Computed values

We ran SevenNet-0 (machine-learned potential) on Cd₆TeS₄Se [Cm] and found that its V/N is 28.3 Å³ per atom.